r2SCAN+rVV10 shifted to the HSE06 gap predicts that Cs2AgBr2F2 [Cmce] has a theoretical absorption threshold measured from the band-gap energy of 0.12 eV, a direct absorption onset at α = 10 μm⁻¹ of 2.92 eV, a direct-transition absorption coefficient α(589 nm) of 1.2 per μm and a maximum theoretical PV efficiency for a 0.5-micrometer-thick absorber (direct absorption only) of 11.0 %.

r2SCAN gives TiRhIrCu [F-43m] an ε1 at 633 nm of 13 and an imaginary permittivity ε″ at 633 nm of 32.

r2SCAN gives Na2LiTlF6 [P21/c] an electric field gradient Vzz at Na of -0.77 ×10²¹ V/m², an EFG asymmetry parameter η at the Na site of 0.93, a size of the Na NMR quadrupolar coupling CQ of 1.94 MHz, a highest NQR transition frequency for Na of 1.10 MHz, an electric field gradient Vzz at Li of 0.082 ×10²¹ V/m² and an EFG asymmetry parameter η at the Li site of 0.13.

r2SCAN predicts that ScZr2Co9 [R-3m] has a formation enthalpy of -0.2 eV per atom.